{"compound": "GaAgAuSc (110) surface", "space_group": "F-43m", "system": "film thickness 9.2 Å", "method": "PBEsol", "density of states within about 0.2 eV of the Fermi level [states/eV per atom]": 0.532}
{"compound": "AlZnPtRu (110) surface", "space_group": "F-43m", "system": "film thickness 17.0 Å", "method": "rev-vdW-DF2", "remark": "doubtful", "density of states within about 0.2 eV of the Fermi level [states/eV per atom]": 0.507}
{"compound": "AlAg8 (100) surface", "space_group": "I4/mmm", "system": "film thickness 8.5 Å", "method": "r²SCAN+D4", "density of states within about 0.2 eV of the Fermi level [states/eV per atom]": 0.305}
{"compound": "TiHfSi (010) surface", "space_group": "Pnma", "system": "film thickness 9.1 Å", "method": "LDA", "density of states within about 0.2 eV of the Fermi level [states/eV per atom]": 1.012}